gaseous CCl2BrI, name: bromodichloroiodomethane
functional: binary-encounter-Bethe (BEB) theory on Hartree-Fock orbitals with an ωB97M-V threshold
remark: not checked against measurements
total electron-impact ionization cross section at 70 eV: 16.3 Å²
total electron-impact ionization cross section at 100 eV: 15.4 Å²
total electron-impact ionization cross section at 200 eV: 11.7 Å²
total electron-impact ionization cross section at 500 eV: 6.62 Å²
total electron-impact ionization cross section at 1000 eV: 3.95 Å²

gaseous RuCl4, name: ruthenium tetrachloride
functional: binary-encounter-Bethe (BEB) theory on Hartree-Fock orbitals with an ωB97M-V threshold
remark: not checked against measurements; Hartree-Fock's electronic state may differ from DFT's; a ground state's spin is unsure
total electron-impact ionization cross section at 70 eV: 16.1 Å²
total electron-impact ionization cross section at 100 eV: 15.7 Å²
total electron-impact ionization cross section at 200 eV: 12.5 Å²
total electron-impact ionization cross section at 500 eV: 7.32 Å²
total electron-impact ionization cross section at 1000 eV: 4.44 Å²